Compound & Case & Functional & Remark & Molar Gibbs energy change on reaction at 100 °C and a pressure of 1 bar [kJ/mol] & Molar Gibbs energy change on reaction at 200 °C and a pressure of 1 bar [kJ/mol] & Molar Gibbs energy change on reaction at 300 °C and a pressure of 1 bar [kJ/mol] & Molar Gibbs energy change on reaction at 400 °C and a pressure of 1 bar [kJ/mol] \\
\hline
Ru(dmbd)(CO)$_2$(g) + CH$_3$CH$_2$I(g) → Ru(C$_2$H$_5$)(dmbd)I(CO)$_2$(g) (oxidative addition) & dmbd: 2,3-dimethylbutadiene & ωB97M-V//ωB97X-D3(BJ) & this method missed its lab check on transition metals' reaction enthalpies & -28.2 & -8.9 & 10.1 & 28.9 \\